Calculations on Pb2Hg2S3Te (Amm2) with HSE12 yield a calculated smallest direct gap of 1.361 eV.